Calculated properties

| compound | space group | theory | result | observed |
|---|---|---|---|---|
| Ca2Pd4Sn3 | No. 64 | r2SCAN | EFG Vzz (Ca) 1.89 ×10²¹ V/m²; calcium electric field gradient (EFG) asymmetry parameter 0.08; modulus of the calcium nuclear quadrupole coupling e²Qq/h 1.86 MHz; highest pure quadrupole resonance frequency of calcium 0.399 MHz | - |
| Fe2NiPt3 | No. 123 | r2SCAN | density of states at the Fermi level with spin-orbit coupling 0.93 per eV per atom; cohesive energy Ec including the spin-orbit interaction 5.12 eV per atom | - |
| SrAgScSe3 | No. 12 | r2SCAN | r2SCAN band gap without spin-orbit coupling 0.63 eV | - |
| FePd3Pt2 | Cmmm | r2SCAN | m(Fe) 3.58 μB; m(Pt) 0.36 μB | - |
| FeRh3 | No. 194 | r2SCAN | 3d-projected local density of states at the Fermi level per eV per iron atom 0.40; 4d-projected local density of states at the Fermi level per eV per rhodium atom 0.69 | - |
| TiFeSi | Amm2 | r2SCAN | ρ × λ (worst axis) 41.9 ×10⁻¹⁶ Ω m² | - |
| K3Tl3ZrO8 | R-3m | r2SCAN | electron eff. mass (ab plane) 0.30 m0; electron effective mass me* along the c direction 0.63 m0 | - |
| In3VF6 | No. 58 | r²SCAN+U | bandgap pressure coefficient αP -106 meV/GPa; theoretical dE_g/d ln V 2.59 eV; theoretical dE_g^dir/d ln V 2.67 eV; logarithmic volume derivative of the magnetic moment 0.01; incompressibility K 24.5 GPa | - |
| Cr3Al9Si | P63/mmc | r2SCAN | enthalpy of formation -0.14 eV per atom | - |
| LiCrBO3 | P-1 | r²SCAN+U | theoretical minimum direct band gap 2.09 eV | - |
| BaCu2GeSe4 | No. 23 | r²SCAN+rVV10 | formation energy relative to the convex hull 51 meV atom⁻¹; E_coh 3.97 eV per atom; ρ 5.35 g/cm3 | BaCu2GeSe4 (trigonal, P31): density = 5.451 g/cm³ (from X-ray cell) |
| Sr2Pd4Si3 | No. 64 | r2SCAN | number of 4d electrons per palladium atom in filled states 9.4; normalized first moment of the occupied Pd 4d projected density of states about EF -3.65 eV; number of 3p electrons per silicon atom in filled states 3.1; normalized first moment of the occupied Si 3p projected density of states about EF -3.30 eV | - |